[N12] KSbF6 (potassium hexafluoroantimonate) (space group No. 148): mean electron effective mass = 0.99 m_e
[DFT (PBEsol)] ScInAl2N4 (space group P4/mmm): mean electron effective mass = 0.33 m_e